Simulation summary

TiCoGa5 (space group P4/mmm), W_Ti, site fraction 1/4 | DFT (PBE) | energy of substitution: 2.80 eV